Computed values

Calculations on a chemically disordered alloy of AgAl₀.₂₅Ga₀.₇₅Se₂ in I-42d with HSE06 yield a computed band gap E_g of 1.60 eV.
With HSE06, we obtain for a vacancy of Se next to a vacancy of Se in zinc-blende ZnSe in F-43m a pair binding energy for (Va_Se–Va_Se)⁺⁴ from Va_Se⁺² + Va_Se⁺² (energy cost of separating the pair) of -1.48 eV, a pair binding energy for (Va_Se–Va_Se)⁺² from Va_Se⁰ + Va_Se⁺² (energy cost of separating the pair) of 0.45 eV and a pair binding energy for (Va_Se–Va_Se)⁰ from Va_Se⁰ + Va_Se⁰ (energy cost of separating the pair) of 0.45 eV.
Calculations on the (110) surface of Mg3ZnO4 in P-43m (ending in Mg2O2 over MgZnO2 and, on the other side, ending in MgZnO2 over Mg2O2) with r2SCAN yield an average surface energy of 1.43 J/m^2, a filled surface-state level above E_v of 0.53 eV and a half the trace of the mean surface stress tensor (tensile positive) of -0.7 N/m.
Calculations on Coᵢ migration in La₂O₃ (lanthanum oxide) in P-3m1 (hexagonal, charge state +1, unpaired electrons: 2) with r2SCAN yield an E_mig within the (0 0 1) plane of 0.95 eV and an upper-bound estimate of the three-dimensional migration energy barrier of 1.33 eV.
With r2SCAN with HSE06 band edges, we obtain for an As dopant on a Ge site in trirutile-type lithium hexafluorogermanate (remark: further charges may be stable) a ZPL energy for hole capture by the -1 charge state of 5.28 eV, a reorganisation energy λ for hole capture by a centre of charge -1 of 2.05 eV, an average phonon energy for hole capture in charge state -1 of 60 meV, a Huang–Rhys factor (lower bound) for hole capture in the -1 charge state of 34.4, a classical NMP hole-capture barrier (initial charge state -1) of 1.27 eV and a luminescence band maximum for radiative capture of a hole by the defect with charge -1 of 3.23 eV.
With r2SCAN+rVV10, we obtain for the (001) facet of Ba₄Fe₃Se₁₀ in P2₁/c (Se termination above Ba) a displacement of surface selenium atoms away from the middle of the slab of -0.08 angstrom.
Calculations on Sb on Ge's site in Rb2GeS3 in C2/m with r2SCAN+rVV10 with HSE06 band edges yield an unpaired electron count at charge +1 of 0.00, an unpaired electron count at charge 0 of 1 and an unpaired electron count at charge -1 of 0.00.
With r2SCAN, we obtain for the (010) surface of HfFe6Ga6 in Immm (ending in Ga over 6 Fe) a vacuum work function of 4.72 eV.
With r2SCAN with HSE06 band edges, we obtain for a vacant N site in ordered Ga₀.₅Al₀.₅N in Pmc2₁ (Wyckoff site 2b, x = 0.5, y = 0.34, z = 0.87) (remark: further charges may be stable) a zero-phonon line for electron capture in charge state +2 of 3.69 eV, a Franck–Condon shift for electron capture at charge +2 of 1.01 eV, a mean phonon energy ħω for electron capture at q = +2 of 46 meV, a HR factor S, lower limit (e⁻ capture, charge state +2) of 22.0, a classical CC-diagram barrier to nonradiative electron trapping by a defect of charge +2 of 1.78 eV and a luminescence band maximum for radiative capture of an electron by the defect with charge +2 of 2.68 eV.
Calculations on the (001) facet of Tl₂CS₃ (thallium(I) trithiocarbonate) in C2/c (S termination above Tl) with r2SCAN+rVV10 yield a displacement of surface sulfur atoms away from the middle of the slab of -0.05 angstrom.
Calculations on a defect pair of an In substitutional and a Sn substitutional in Ge (germanium) with HSE06 yield a pair binding energy for (In_Ge–Sn_Ge)⁻¹ from In_Ge⁻¹ + Sn_Ge⁰ (energy cost of separating the pair) of -0.16 eV.
With r2SCAN, we obtain for the (001) surface of SrCaGe2 in Pmc21 (ending in half a plane of Ca over Ge) a vacuum work function of 2.90 eV.